gaseous W(iPr)F5⁻, doublet, anion of: pentafluoro(isopropyl)tungsten; ωB97X-D3(BJ); Hirshfeld charge on the W atom 0.68 e; Hirshfeld charge on the isopropyl ligand -0.34 e; least positive Hirshfeld charge on one F atom -0.33 e; most positive Hirshfeld charge on one F atom -0.22 e; Hirshfeld spin population on the W atom 0.80; Hirshfeld spin population on the isopropyl ligand 0.03
gaseous WO2(OH)⁻, singlet, anion of: hydroxodioxotungsten; ωB97X-D3(BJ); Hirshfeld charge on the W atom 0.21 e; Hirshfeld charge on each lone O on the central W -0.49 e; Hirshfeld charge on the hydroxo ligand -0.24 e
gaseous WOF2, name: difluorooxotungsten; ωB97X-D3(BJ); Hirshfeld charge on the W atom 0.66 e; Hirshfeld charge on the O atom -0.29 e; Hirshfeld charge on each F atom -0.18 e
gaseous WF(OH)⁻, quartet, anion of: fluoro(hydroxo)tungsten; ωB97X-D3(BJ); Hirshfeld charge on the W atom -0.31 e; Hirshfeld charge on the F atom -0.36 e; Hirshfeld charge on the hydroxo ligand -0.33 e; Hirshfeld spin population on the W atom 2.87; Hirshfeld spin population on the F atom 0.06; Hirshfeld spin population on the hydroxo ligand 0.06
gaseous WH2Cl⁻, quintet, anion of: chlorodihydridotungsten; ωB97X-D3(BJ); Hirshfeld charge on the W atom -0.16 e; Hirshfeld charge on each H atom -0.21 e; Hirshfeld charge on the Cl atom -0.42 e; Hirshfeld spin population on the W atom 3.75; Hirshfeld spin population on each H atom 0.07; Hirshfeld spin population on the Cl atom 0.12
gaseous W(CO)5(N2)⁺, doublet, cation of: pentacarbonyl(dinitrogen)tungsten; ωB97X-D3(BJ); Hirshfeld charge on the W atom 0.19 e; least positive Hirshfeld charge on one carbonyl ligand 0.12 e; most positive Hirshfeld charge on one carbonyl ligand 0.13 e; Hirshfeld charge on the dinitrogen ligand 0.18 e; Hirshfeld spin population on the W atom 0.65; lowest Hirshfeld spin population on one carbonyl ligand 0.04
gaseous WH2F4⁻, doublet, anion of: tetrafluorodihydridotungsten; ωB97X-D3(BJ); Hirshfeld charge on the W atom 0.46 e; Hirshfeld charge on each H atom -0.12 e; least positive Hirshfeld charge on one F atom -0.31 e; most positive Hirshfeld charge on one F atom -0.30 e; Hirshfeld spin population on the W atom 0.83; Hirshfeld spin population on each H atom 0.01
gaseous W(PH3)⁺, sextet, cation of: (phosphine)tungsten; ωB97X-D3(BJ); Hirshfeld charge on the W atom 0.54 e; Hirshfeld charge on the phosphine ligand 0.46 e; Hirshfeld spin population on the W atom 4.76; Hirshfeld spin population on the phosphine ligand 0.24
gaseous WOI2⁺, doublet, cation of: diiodooxotungsten; ωB97X-D3(BJ); Hirshfeld charge on the W atom 0.70 e; Hirshfeld charge on the O atom -0.18 e; Hirshfeld charge on each I atom 0.24 e; Hirshfeld spin population on the W atom 0.99; Hirshfeld spin population on the O atom -0.02; Hirshfeld spin population on each I atom 0.01
gaseous WCl2(NH2)⁺, triplet, cation of: amidodichlorotungsten; ωB97X-D3(BJ) (remark: a ground state's spin is unsure); Hirshfeld charge on the W atom 0.75 e; Hirshfeld charge on each Cl atom 0.03 e; Hirshfeld charge on the amido ligand 0.19 e; Hirshfeld spin population on the W atom 1.82; Hirshfeld spin population on each Cl atom 0.11; Hirshfeld spin population on the amido ligand -0.03
gaseous WF5Cl⁺, doublet, cation of: chloropentafluorotungsten; ωB97X-D3(BJ); Hirshfeld charge on the W atom 1.09 e; least positive Hirshfeld charge on one F atom -0.10 e; most positive Hirshfeld charge on one F atom -0.04 e; Hirshfeld charge on the Cl atom 0.34 e; Hirshfeld spin population on the W atom 0.01; Hirshfeld spin population on each F atom 0.00
gaseous W(O)Me, name: methyloxotungsten; ωB97X-D3(BJ); Hirshfeld charge on the W atom 0.50 e; Hirshfeld charge on the O atom -0.35 e; Hirshfeld charge on the methyl ligand -0.15 e; Hirshfeld spin population on the W atom 2.90; Hirshfeld spin population on the O atom 0.01; Hirshfeld spin population on the methyl ligand 0.09
gaseous WCl5(SH)⁺, doublet, cation of: pentachloro(sulfanyl)tungsten; ωB97X-D3(BJ); Hirshfeld charge on the W atom 0.57 e; least positive Hirshfeld charge on one Cl atom -0.01 e; most positive Hirshfeld charge on one Cl atom 0.09 e; Hirshfeld charge on the sulfanyl ligand 0.29 e; Hirshfeld spin population on the W atom 0.01; lowest Hirshfeld spin population on one Cl atom -0.01
gaseous WF4(OH)⁺, singlet, cation of: tetrafluoro(hydroxo)tungsten; ωB97X-D3(BJ); Hirshfeld charge on the W atom 1.23 e; Hirshfeld charge on each F atom -0.09 e; Hirshfeld charge on the hydroxo ligand 0.15 e
gaseous WH6⁻, doublet, anion of: tungsten hexahydride; ωB97X-D3(BJ); Hirshfeld charge on the W atom 0.02 e; least positive Hirshfeld charge on one H atom -0.20 e; most positive Hirshfeld charge on one H atom -0.16 e; Hirshfeld spin population on the W atom 0.94; lowest Hirshfeld spin population on one H atom 0.00; highest Hirshfeld spin population on one H atom 0.02
gaseous WS2, name: tungsten disulfide; ωB97X-D3(BJ) (remark: a ground state's spin is unsure); Hirshfeld charge on the W atom 0.42 e; Hirshfeld charge on each S atom -0.21 e; Hirshfeld spin population on the W atom 1.99; Hirshfeld spin population on each S atom 0.01
gaseous WOCl2⁺, doublet, cation of: dichlorooxotungsten; ωB97X-D3(BJ); Hirshfeld charge on the W atom 0.95 e; Hirshfeld charge on the O atom -0.16 e; Hirshfeld charge on each Cl atom 0.10 e; Hirshfeld spin population on the W atom 0.97; Hirshfeld spin population on the O atom -0.02; Hirshfeld spin population on each Cl atom 0.02
gaseous WSF3⁺, singlet, cation of: trifluorosulfidotungsten; ωB97X-D3(BJ); Hirshfeld charge on the W atom 1.06 e; Hirshfeld charge on the S atom 0.17 e; Hirshfeld charge on each F atom -0.08 e
gaseous W(CO)4(OH2)⁻, doublet, anion of: aquatetracarbonyltungsten; ωB97X-D3(BJ); Hirshfeld charge on the W atom -0.06 e; least positive Hirshfeld charge on one carbonyl ligand -0.31 e; most positive Hirshfeld charge on one carbonyl ligand -0.26 e; Hirshfeld charge on the aqua ligand 0.17 e; Hirshfeld spin population on the W atom 0.40; lowest Hirshfeld spin population on one carbonyl ligand -0.04
gaseous WF4Cl⁻, triplet, anion of: chlorotetrafluorotungsten; ωB97X-D3(BJ); Hirshfeld charge on the W atom 0.55 e; least positive Hirshfeld charge on one F atom -0.36 e; most positive Hirshfeld charge on one F atom -0.26 e; Hirshfeld charge on the Cl atom -0.41 e; Hirshfeld spin population on the W atom 1.62; lowest Hirshfeld spin population on one F atom 0.06
gaseous WOF⁻, triplet, anion of: fluorooxotungsten; ωB97X-D3(BJ) (remark: a ground state's spin is unsure); Hirshfeld charge on the W atom -0.17 e; Hirshfeld charge on the O atom -0.49 e; Hirshfeld charge on the F atom -0.35 e; Hirshfeld spin population on the W atom 2.05; Hirshfeld spin population on the O atom -0.06; Hirshfeld spin population on the F atom 0.01
gaseous W(CO)5(CNMe), name: pentacarbonyl(methyl isocyanide)tungsten; ωB97X-D3(BJ); Hirshfeld charge on the W atom 0.00 e; least positive Hirshfeld charge on one carbonyl ligand -0.06 e; most positive Hirshfeld charge on one carbonyl ligand -0.03 e; Hirshfeld charge on the methyl isocyanide ligand 0.17 e
gaseous WCp2H⁺, triplet, cation of: bis(cyclopentadienyl)hydridotungsten; ωB97X-D3(BJ); Hirshfeld charge on the W atom 0.41 e; Hirshfeld charge on each cyclopentadienyl ligand 0.33 e; Hirshfeld charge on the lone H on the central W -0.06 e; Hirshfeld spin population on the W atom 1.61; Hirshfeld spin population on each cyclopentadienyl ligand 0.18; Hirshfeld spin population on the lone H on the central W 0.02
gaseous WO2(OEt)2⁺, doublet, cation of: diethoxodioxotungsten; ωB97X-D3(BJ); Hirshfeld charge on the W atom 1.03 e; least positive Hirshfeld charge on one lone O on the central W -0.21 e; most positive Hirshfeld charge on one lone O on the central W -0.09 e; Hirshfeld charge on each ethoxo ligand 0.13 e; Hirshfeld spin population on the W atom -0.04; lowest Hirshfeld spin population on one lone O on the central W 0.16